DFT results

At the MEAM (force field) level, B2 TiCo (Pm-3m) shows a relative energy E_rel (reference: P-6m2 structure) of -109.4 meV/atom.
According to r²SCAN+rVV10, cubic AlN (F-43m) has a relative energy E_rel (reference: P-6m2 structure) of -485.8 meV/atom.
According to GGA-PBEsol, SnSb (P63/mmc) (remark: doubtful: it includes the strain energy of another functional's geometry) has a relative energy E_rel (reference: P-6m2 structure) of -78.18 meV/atom.
At the LDA (VWN) level, wurtzite BN (remark: doubtful: it includes the strain energy of another functional's geometry) shows a relative energy E_rel (reference: P-6m2 structure) of -37.58 meV/atom.
At the PW91 level, TiTa (R-3m) (remark: doubtful: it includes the strain energy of another functional's geometry) shows a relative energy E_rel (reference: P-6m2 structure) of -8.81 meV/atom.
According to r²SCAN, 3C-SiC (remark: doubtful: it includes the strain energy of another functional's geometry) has a relative energy E_rel (reference: P-6m2 structure) of -2095 meV/atom.
At the r²SCAN level, HfS (P63mc) shows a relative energy E_rel (reference: P-6m2 structure) of 545.4 meV/atom.
According to MACE-MPA-0 (machine-learned potential), CoPd (Pm-3m) has a relative energy E_rel (reference: P-6m2 structure) of 77.13 meV/atom.